| compound | symmetry | functional | result |
|---|---|---|---|
| Ag3ZrHf | No. 129 | r2SCAN meta-GGA | states at the Fermi level per eV per atom of its element (Hf 5d) 0.38; states at the Fermi level per eV per atom of its element (Zr 4d) 0.62; states at the Fermi level per eV per atom of its element (Ag 4d) 0.023 |
| ZnZr2Si | No. 38 | r2SCAN meta-GGA | elastic constant (C44) 80.6 GPa; elastic constant (C55) 79.3 GPa; elastic constant (C66) 137 GPa |
| Bi2Ca2Sr2Se | No. 139 | r2SCAN+rVV10 | calculated least direct gap slope with log volume -3.04 eV; hydrostatic bulk modulus 36.5 GPa |
| Zr2BaAs2O | No. 123 | r2SCAN meta-GGA | interband ε2 (3 eV) 9.7; interband ε2 (5 eV) 8.3 |